Calculated properties

formula  case  functional  remark  ETS − EIS, with the adsorbed reactant as initial state [eV]
the reaction SiH4* → SiH3* + H* on Ni/Si-terminated NiSi(111) precovered with 1.3 (Cp) per nm²  1.54 nm² cell  RPBE//rev-vdW-DF2  an adsorbed state may be short-lived; the barrier may be too low, as DFT didn't follow the whole path; the reactant is unbound in this method, so this means little  0.23
BCl* → B* + Cl* on Rh(111)  -  RPBE//rev-vdW-DF2  -  1.33